First-principles data

| compound | symmetry | case | functional | remark | result |
|---|---|---|---|---|---|
| CuZn<sub>7</sub>C<sub>2</sub> | P4/mmm, No. 123 | constrained to the CuMn<sub>7</sub>C<sub>2</sub> lattice | LDA | - | computed E<sub>g</sub> 0.00 eV |
| AlH3 | R-3c | +2% uniaxial strain along [0001] | r²SCAN | without LO-TO splitting | highest optical phonon frequency at Γ 2038 cm-1 |